Computed values

With TASK, we obtain for a Ge dangling bond (backed by two Si and one Ge) with N in place of the Ge near the interface of SiO2 on relaxed Si0.5Ge0.5(001) (d_int = 1.4 Å (in Si₀.₅Ge₀.₅, from interface #1)) (remark: one site in one model; one charge is only metastable; includes a wider rearrangement of the stack; the same calculation in HSE06 missed its lab check) a +2/+1 trap level above the Si₀.₅Ge₀.₅ valence band edge of -0.63 eV, a +2/0 trap level above the Si₀.₅Ge₀.₅ valence band edge of -1.11 eV and a +1/0 trap level above the Si₀.₅Ge₀.₅ valence band edge of -1.59 eV.
With ωB97M-V/C-PCM//B3LYP-D4, we obtain for water-induced Si–N bond scission in aqueous SiF₃-NHCH₃ (a molecular model of SiCN) (pure water, 3 explicit water molecules added, via the associative pathway) (remark: this method missed its lab check) a Gibbs free energy of the reactant complex relative to the separated reactants at 25 °C of 28.1 kJ/mol, a free-energy difference at 25 °C (first intermediate, an adduct, minus separated reactants) of 14.5 kJ/mol, a Gibbs free energy of the second intermediate (adduct) relative to the separated reactants at 25 °C of 27.4 kJ/mol, a G(INT3, adduct) − G(separated reactants) at 25 °C of -54.0 kJ/mol, a Gibbs free energy of the fourth transition state (Si-N bond cleavage) relative to the separated reactants at 25 °C of -7.1 kJ/mol and a G(product complex) − G(separated reactants) at 25 °C of -94.0 kJ/mol.
With r²SCAN ΔSCF, we obtain for an N atom (bonded to 3 Ti at 2.13 to 2.16 Å and 2 Zr at 2.17 to 2.28 Å; 2.9 Å from the defect's centre; 1.3 Å outside the electrode's outer plane that the polarization points towards) at F on O's site (1.1 Å outside the electrode's outer plane that the polarization points towards) in a stack of orthorhombic Hf0.5Zr0.5O2 between TiN(111) electrodes (remark: atoms' shifts narrowly missed their lab check; one small model of the interface; includes a wider rearrangement of the stack; atoms move off their sites; the stack's own moments are left out) a change in the same atom's N 1s binding energy on introducing the defect of -0.58 eV.
With HSE06 (partly with r²SCAN force constants) + T-matrix and Boltzmann transport, we obtain for Gd_Zn in zinc indium gallium oxide ZnInGaO₄ in R3m, rhombohedral (modeled as ordered, 1 x 10^20 defects per cm^3 of charge +1, ignoring phonon scattering by free carriers, mean over all directions) (remark: the same calculation in r2SCAN missed its lab check on dopants that give free carriers; the defect's scattering is probably a little low; the real, disordered material conducts heat much less well) a phonon thermal conductivity k_ph at 300 K for a Casimir length of 20 nm of 4.97 W/mK, a phonon thermal conductivity k_ph at 300 K for a Casimir length of 100 nm of 7.80 W/mK and a phonon thermal conductivity k_ph at 300 K for a Casimir length of 1000 nm of 11.8 W/mK.
With PBEsol on r²SCAN geometries, we obtain for interstitial In in TaC in Fm-3m (remark: not checked against measurements; it pushes an atom of C off its site) a solution energy of In relative to bulk In of 12.59 eV.
With rev-vdW-DF2, we obtain for Ru(Me-amd)2(CO)2 adsorbed on Ru(0001) precovered with 13.2 Al per nm² (1.59 nm² cell, Me-amd: N,N'-dimethylacetamidinate) (remark: the search may have missed a lower arrangement of the layer) a net QTAIM charge on the adsorbate of -1.99 e, an adsorbate-induced work function change of -0.96 eV and a maximum harmonic vibrational wavenumber of the adsorbate of 3091 1/cm.
With PBEsol ΔSCF on r²SCAN+rVV10 geometries, we obtain for a surface Hf atom (bonded to 6 O, and to F of the adsorbate; 1.1 Å below the adsorbate-free surface's top heavy atom) beside reacted MoF6 (split into F5MoO (with O from the slab, on Hf) and F (on Hf)) on hydroxyl-covered monoclinic HfO₂(001) with a bridging OH density of 7.6 × 10¹⁴ cm⁻² (surface concentration Γ = 0.95 nm⁻²) (remark: its lab check passed, but had no case like this; its calibration, in a metal, may not carry over; other products may be lower; less sure for a transition metal in a compound) a Hf 4f7/2 binding energy (referenced to the vacuum level of the adsorbate-free surface, calibrated to one measured line) of 21.01 eV.
With r²SCAN, we obtain for a Ga atom (neighbours O at 1.85, 1.86 and 1.88 Å; H at 1.59 Å; nearest metal Ga at 3.04 Å; 1.59 Å from the defect) at an O vacancy with one H 2.7 Å away (charge 0; as H on metal; the missing O was bonded to 2 In and 2 Ga; the metals nearest to the vacant site are In at 1.9 Å, Ga at 2.1 Å, In at 2.2 Å, Ga at 2.5 Å and Ga at 3.6 Å) in amorphous In-Ga-O with In:Ga = 2:1 (remark: not checked against measurements; a learned potential made the glass; this method's Ga and In couplings were 30 to 70% too small in two measured radicals; the isotropic part lacks core polarization; this form is never the stable one in HSE06) an isotropic hyperfine parameter for ⁶⁹Ga of 57.8 MHz, a ⁶⁹Ga hyperfine tensor principal component with the smallest absolute value of 48.4 MHz, a ⁶⁹Ga HFC tensor principal value of intermediate magnitude of 48.8 MHz and a principal ⁶⁹Ga hyperfine coupling constant of largest magnitude of 76.1 MHz.
With r²SCAN, we obtain for an O atom (bonded to 1 In, 1 Ga and 2 Zn at 1.87 to 2.16 Å) in amorphous In-Ga-Zn-O (In:Ga:Zn = 3:2:1) (quenched, defect-free, sample ID 4) (remark: such values missed their lab check; a learned potential made the glass) a nuclear quadrupole coupling constant C_Q of ¹⁷O of 2.59 MHz and a quadrupolar asymmetry parameter η_Q of 0.74.
Calculations on a surface O atom (bonded to O and 5 La; 3.5 Å below the adsorbate-free surface's top heavy atom) beside reacted F2 (split into 2 × F (on La)) on hydroxylated hexagonal La2O3(0001), with 10.0 OH per nm² (coverage 0.83 per nm²) with r²SCAN+rVV10 (remark: one of several forms of this termination; the surface is metastable, as it has a lower form; other products may be lower) yield a d(O–O) of 1.46 Å, a d_min(O–La) of 2.46 Å and a longest O–La bond of 2.87 Å.
With DFT-LDA, we obtain for tetragonal P42/nmc ZrO₂ with Sn substituting 6.25% of the cations (on a (111) polar-phase template at 0% epitaxial strain, in its own energetically favored orientation, one Zr₃₀Sn₂O₆₄ quasirandom configuration) (remark: the same calculation in r2SCAN+rVV10 missed its lab check) a direction-averaged clamped-strain static permittivity of 50.1, a static permittivity normal to the film at fixed strain, with its fourfold axis at about 55° to the film's normal of 56.2, a lowest principal low-frequency permittivity at constant strain, electronic plus ionic of 30.3, an intermediate principal value of the clamped static dielectric tensor of 56.1 and a highest principal static k value at fixed strain of 63.9.
With rev-vdW-DF2, we obtain for the reaction ZrF4* + AlI2* → AlFI2* + ZrF3* on Al-terminated D023-ZrAl3(110) a r(Zr···F) of the scissile bond in the transition structure of 3.41 Å, a forming F-Al bond distance at the TS of 1.86 Å, a magnitude of the TS imaginary frequency with the slab atoms held fixed of 14 1/cm, a net adsorbate charge at the transition state from Bader analysis of -1.38 e and a ZPE correction to E_a,fwd of -0.01 eV.
With rev-vdW-DF2, we obtain for the surface step TaI₅* + Al* → TaI₄* + AlI* on the Al-terminated Al₃Ta(110) surface carrying 17.2 preadsorbed Al per nm² (1.4 nm² surface supercell) (remark: this method missed its lab check on clean surfaces' barriers; the surface itself rearranges; close to its periodic image, so may depend on the cell's size; the barrier may be too low, as DFT didn't follow the whole path; a lower minimum lies just before the saddle; DFT didn't follow the whole path) an activation energy relative to the separately adsorbed reactants of 0.23 eV.
Calculations on the band of the bend of SiH bonded to two Ge and Si (2 modes per cell) at the reacting site after the step SiH2Cl2(g) → SiHCl2* + H* (at the two atoms of one dimer (bare Si and bare Si)) on Si₀.₅Ge₀.₅(001)-2×1 (clean) (2.5 nm² supercell) with rev-vdW-DF2 (remark: not checked against measurements; the product may have lower forms) yield an IR intensity per cell from the dynamic dipole normal to the surface of 0.8 km/mol.
Calculations on N_O in anatase TiO₂ (μ_tot(q = +6) = 1 μB, μ_tot(q = +5) = 0 μB, q = +5 in a metastable atomic configuration) with DD-r²SCAN (remark: it has rearranged away from the named sites; one charge is never the lowest (negative U); an unsure charge correction; such barriers missed their lab check, and real ones can be far lower) yield a Marcus barrier for electron capture in charge state +6 of 0.02 eV.
With TASK, we obtain for interstitial H near the interface of SiO2 on Ge(001) (0.4 Å into the amorphous SiO2 from interface 2, bonded to 1 O at charge +1, bonded to 1 O at charge -1) (remark: one site in one model; a metastable level in HSE06; the H stays a proton, with its electrons on the stack's own atoms; the same calculation in HSE06 missed its lab check) a trap energy E_T − E_V for the +1/0 transition, referenced to the Ge valence band of 0.73 eV.
Calculations on a C atom (bonded to 3 H and Si; one of 2 alike) of intact adsorbed SiMe2(NMe2)2 on In₀.₅Ga₀.₅As(110) (clean surface) (surface concentration Γ = 0.69 nm⁻²) with r²SCAN ΔSCF on r²SCAN+rVV10 geometries (remark: its lab check passed, but had no case like this; the alloy is an ordered stand-in) yield a C 1s binding energy (referenced to the vacuum level of the adsorbate-free surface, calibrated to one measured line) of 289.44 eV.
With GGA-PBEsol, we obtain for Niᵢ in nickel silicide Ni₂Si in Pnma, orthorhombic (remark: the same calculation in r2SCAN missed its lab check on diffusion in compounds; the path runs obliquely to this direction) an a-axis diffusion barrier of 0.33 eV and a total activation enthalpy of diffusion along [100], ΔH_f + ΔH_m, at stoichiometry and 300 °C of 3.65 eV.
With r²SCAN-D4/SMD//B3LYP-D4, we obtain for the aqueous cleavage of the Ga-N bond of GaCl2(H2O)-NH2 (a cluster model of GaN) by H3PO4 (3 further explicit waters, etchant at 1 mol/L, a path on which the metal first binds the new group) (remark: this method missed its lab check; includes the metal's uptake of water; the metal may hold too few waters) a Gibbs free energy of the reactant complex relative to the separated reactants at 25 °C of 1.1 kJ/mol, a Gibbs free energy change from the separated reactants to the bond-intact intermediate bearing a new non-water ligand on the metal center at 25 °C of -14.3 kJ/mol and a Gibbs free energy change ΔG on going from the separated reactants to the second TS (Ga–N scission) at 25 °C of 30.6 kJ/mol.
With r²SCAN, we obtain for N_As–Hᵢ in gallium arsenide GaAs (charge 0, C3v symmetry, local vibrational mode: the highest of 4, mainly a stretch of N-H) (remark: the harmonic and anharmonic values are both rough) an anharmonic fundamental wavenumber without mode coupling of 2529 1/cm, an anharmonic wavenumber of the first overtone of 4601 1/cm, an anharmonic fundamental wavenumber with deuterium substituted for hydrogen of 1927 1/cm, a frequency ratio r = ω_H/ω_D including anharmonicity of 1.312 and a percentage change in wavenumber from harmonic to anharmonic of -12.5 %.
With r²SCAN, we obtain for P substituting for B at the core of the P-core 30° Shockley partial of BP in F4̄3m, cubic (Burgers vector 1/6⟨112⟩, line along ⟨110⟩, glide plane (111), core structure: glide set, with its core atoms paired along the line, one defect per 12.8 Å of line) a nearest-neighbor distance of P at the dislocation core, charge state 0 of 2.15 Å, a Löwdin Q(P), core site, charge state 0 of 0.16 e, a core-centre distance of the minimum-energy site, charge 0 of 2.4 Å and a ΔV/V (Voronoi) of its most favorable site in the clean core (q = 0) of 7.0 %.
Calculations on a Ga atom (bonded to 5 O at 1.88 to 2.02 Å) in amorphous In-Ga-O with In:Ga = 1:5 (quenched, defect-free, sample ID 4) with HSE06 on r²SCAN geometries (remark: such values missed their lab check; a learned potential made the glass) yield a ⁷¹Ga quadrupolar coupling constant C_Q of -7.9 MHz.
With optB88-vdW//rev-vdW-DF2, we obtain for CH₂NH adsorbed on the Al-terminated NiAl(100) surface (remark: the same calculation in rev-vdW-DF2 missed its lab check on binding energies) a Gibbs adsorption energy within the harmonic approximation at 200 °C and 10 Pa of -1.54 eV, a Gibbs adsorption energy within the harmonic approximation at 300 °C and 10 Pa of -1.27 eV and a Gibbs adsorption energy within the harmonic approximation at 400 °C and 10 Pa of -1.00 eV.
With r²SCAN on HSE06 geometries, we obtain for La_Hf–La_Hf in zircon-type HfSiO₄ (charge 0, spin 1, about C1 symmetry, nucleus: Si with 4 O at 1.59 to 1.65 Å, 1.65 Å from the atom with the most spin) (remark: the defect's images may have set the spin's place) an atomic spin population (Voronoi partitioning) of -0.010 electrons.